First-principles data

crystal	space group	functional	minimum scandium–silver bond distance d_min [angstrom]	minimum scandium–gallium bond distance d_min [angstrom]	minimum scandium–zinc bond distance d_min [angstrom]
GaZnAg₂Sc₄	R3̄m, #166	DFT (r2SCAN)	2.88	2.93	2.93